{"compound": "W growth on W(110) by thermal ALD, half-cycle A: WCl6, half-cycle B: (CH3)2NNH2", "system": "doses: 10 Pa for 2 s then 100 Pa for 10 s, with 5 s purges", "method": "a mean-field microkinetic model on RPBE//rev-vdW-DF2 (worse than guessing on published processes)", "remark": "this model missed its lab check; saturation is unsure, as dense layers rebuild the surface; no growth of W; that may be false, as this functional puts deposition too far uphill", "net W deposition per ALD cycle at 300 °C [atoms/nm²]": 0.00}